According to r2SCAN+rVV10, beryllium-doped Hf0.5Zr0.5O2 in the polar Pca2_1 phase, Be on 3.12% of cation sites with compensating V_O on 1.56% of O sites ((001) film, in-plane biaxial strain +2%, a single quasi-random Zr16Hf15BeO63 configuration) has a mean q_B(Be) of 1.76 e, a mean q_B(Hf) of 2.73 e, a mean q_B(Zr) of 2.69 e and a mean q_B(O) of -1.36 e.

At the rev-vdW-DF2 level, Mo(OH)* on Si-terminated t-MoSi2(112) shows a Bader charge on the adsorbate (net) of 0.15 e, a ΔΦ upon adsorption (1 adsorbate per 1.24 nm²) of -0.25 eV and a maximum harmonic vibrational wavenumber of the adsorbate of 3718 cm^-1.

According to ωB97M-V/SMD//B3LYP-D4, aqueous-phase Si–N bond breaking by HF in silicon nitride modeled by the Si(NHSiH3)2(NH2)-NHSiH3 cluster (associative pathway, 3 additional explicit waters, etchant concentration 1 mol/L) (remark: this method missed its lab check; the change with temperature is unreliable; probably overstates the barrier, as another protonated group would leave first; ωB97M-V's Si-N barriers are far below those from measured etch rates) has a maximum Gibbs energy rise from the reactants or any minimum to a later transition state at 80 °C of 72.0 kJ/mol and a log₁₀(k_TST/s⁻¹) per bond (80 °C, [etchant] = 1 M) of 2.2.

According to r2SCAN on r2SCAN+rVV10 geometries, one He atom in amorphous Si28B24N54C8H10 cell representing SiBCN with 8 at.% H (lowest-energy interstitial site of one cell, centre 2.6 Å from the nearest pristine host atom, shortest contact with the host He···H 2.60 Å) (remark: not checked against measurements; the glass is a bond-switching model) has an insertion energy (from the gas phase, negative when bound) of 0.01 eV.

At the B2GP-PLYP-D3(BJ)//ωB97X-D3(BJ) level, the gas-phase dissociative electron attachment e⁻ + SeI2 → SeI + I⁻ (remark: not checked against measurements) shows a thermodynamic threshold energy at 0 K of -1.41 eV.

According to rev-vdW-DF2, substitutional Mg at a site 1.2 Å below the Rh(110) surface (remark: this method missed its lab check on pure metals) has a ΔE_sub (Mg from Mg(s), Rh to Rh(s)) of -1.02 eV and an energy of segregation from the corresponding site 5.2 Å deep to this site (negative if favorable) of -0.23 eV.

At the r²SCAN level, P21/c HfO2 with 3.12% of the cations replaced by Ca, charge-balanced by O vacancies at 1.56% site concentration (film constrained in plane to the (111) net of the polar phase, biaxially strained by +2%, own lowest-energy orientation, alloy modeled by one Hf31CaO63 SQS) (remark: not checked against measurements) shows a smallest pseudocubic lattice constant of 4.957 Å, an intermediate pseudo-cubic cell parameter of 5.128 Å and a largest of the three pseudocubic cell lengths of 5.315 Å.

According to LDA, brookite TiO2 with 1 Al for Ti and 1 Ta for Ti in 16 formula units (fully optimized lattice, most stable atomic arrangement found) (remark: the same calculation in r2SCAN+rVV10 missed its lab check; these methods wrongly put other TiO2 phases below rutile; the brookite cell's phonons weren't tested) has an energy difference ΔE relative to the rutile structure of -21.5 meV per formula unit.

At the r²SCAN level, interstitial H in amorphous In-Zn oxide (In:Zn = 1:2) (charge -1, as a hydroxyl whose O is bonded to Zn at 1.92 Å, In at 2.14 Å, with the next O 1.75 Å from H) (remark: a learned potential made the glass; this method's wavenumbers just missed their lab check) shows a harmonic O-H stretching frequency of 3299 cm^-1, a length of the O–H bond of 0.984 Å and a Bader charge of H of 0.60 e.

According to BEEF-vdW + harmonic transition-state theory on rescaled rev-vdW-DF2 geometries and vibrations, inward oxygen diffusion at NbSi2(10-12) (Si-terminated) (4.9 at./nm² of adsorbed O (5 per simulation cell), surface-to-subsurface migration of the weakest-bound atom between its most stable sites, final depth up to 2.15 Å, others as surface spectators) (remark: not checked against measurements; a lower route may have been missed; the saddle leads to a state with another adatom moved) has a log₁₀[k(200 °C)/s⁻¹] of -8.1, a log₁₀[k(300 °C)/s⁻¹] of -4.4 and a log₁₀[k(400 °C)/s⁻¹] of -1.8.

At the RPBE//rev-vdW-DF2 level, CH3CO adsorbed on the Ir(111) surface precovered with 7.8 × 10^14 CO/cm² (A = 1.03 nm²) (remark: the same calculation in rev-vdW-DF2 missed its lab check on clean surfaces; the layer rearranges into a higher form than its reference, and a lower one may exist) shows an E_form (ref. CH4(g), H2O(g), H2(g)) of 3.15 eV and an adsorption energy difference from the bare surface (positive if weaker) of 0.93 eV.

At the ωB97M-V//ωB97X-D3(BJ) level, gaseous CoCl2(OH2) (name: aquadichlorocobalt) shows a contribution of cobalt 3d atomic orbitals to the molecular orbital holding the excess electron in the dissociated anion of 68 %, a contribution of cobalt 4s atomic orbitals to the molecular orbital holding the excess electron in the dissociated anion of 28 % and an rms radius of the added electron's orbital after fragmentation of the anion of 1.2 Å.

At the HSE06 + Boltzmann transport with a constant relaxation time level, Al2Sr3Ge2 [Immm, no. 71] (r2SCAN-optimized geometry with lattice parameters a < b < c) (remark: the same calculation in r2SCAN missed its lab check on Hall coefficients for a constant mean free path; so anisotropic that a polycrystal's value can lie far from the mean) shows an ordinary R_H (B ∥ a, B → 0, 295 K) of 6.07 ×10⁻¹⁰ m³/C, an ordinary R_H (B ∥ b, B → 0, 295 K) of 1.02 ×10⁻¹⁰ m³/C, an ordinary Hall coefficient R_0 in the low-field limit (T = 295 K, H ∥ c, negative for electrons) of 5.38 ×10⁻¹⁰ m³/C and an ordinary ⟨R_H⟩ (295 K, B → 0, orientation average) of 4.16 ×10⁻¹⁰ m³/C.

At the r2SCAN ΔSCF on r2SCAN+rVV10 geometries level, an N atom (in a molecule with no bond to the surface; bonded to 2 C and Sn; accepting an H bond from O; one of 3 alike) of intact adsorbed Sn(NMe2)4 on α-cristobalite SiO2(101) with 4.9 single silanols per nm² (coverage 0.61 per nm²) (remark: its lab check passed, but had no case like this) shows a N 1s BE (vs. E_vac of the adsorbate-free surface, one-point calibration to experiment) of 404.56 eV.

According to optB88-vdW//rev-vdW-DF2, the reaction SiIN(C(CH3)(NCH3))(CH3)* → SiN(C(CH3)(NCH3))(CH3)* + I* on Sc/Si-terminated ScSi(010) (axes c < a < b) (remark: not checked against measurements; the program warned about an electronic state) has an energy change of the surface reaction, each species adsorbed on its own of -1.27 eV.

At the optB88-vdW//rev-vdW-DF2 level, an adlayer of RuCp on Ru/Si-terminated CsCl-type RuSi(110) (A = 1.7 nm²) (remark: not checked against measurements; a forced packing, past saturation) shows an adsorbate formation energy averaged over the layer, 4.7 nm⁻², with chemical potentials set by Ru(s), CH4(g) and H2(g) of 6.00 eV.